Calculated properties

Y₃Ni₂PtIn₃ [P6̄2m] by r2SCAN meta-GGA -> electrons per atom (filled shells, In 5s) 1.2, band centre from the Fermi level (filled shells, In 5s) -5.92 eV, electrons per atom (filled shells, In 5p) 2.3, band centre from the Fermi level (filled shells, In 5p) -2.48 eV
C6H4N2O7U [C2] by r2SCAN+rVV10 -> electrons per atom (filled shells, O 2p) 4.6, band centre from the valence band top (filled shells, O 2p) -2.86 eV, electrons per atom (filled shells, N 2p) 3.5, band centre from the valence band top (filled shells, N 2p) -4.05 eV, electrons per atom (filled shells, H 1s) 0.5, band centre from the valence band top (filled shells, H 1s) -6.03 eV
NaMnI4 [C2/m] by r2SCAN+U+rVV10 -> electrons per atom (filled shells, Mn 3d) 5.3, band centre from the Fermi level (filled shells, Mn 3d) -4.18 eV, electrons per atom (filled shells, I 5p) 5.4, band centre from the Fermi level (filled shells, I 5p) -1.67 eV
ZrIrGa₄ [Cmcm] by r2SCAN meta-GGA -> electrons per atom (filled shells, Zr 4d) 3.0, band centre from the Fermi level (filled shells, Zr 4d) -2.51 eV, electrons per atom (filled shells, Ir 5d) 8.1, band centre from the Fermi level (filled shells, Ir 5d) -3.35 eV, electrons per atom (filled shells, Ga 4s) 1.0, band centre from the Fermi level (filled shells, Ga 4s) -6.97 eV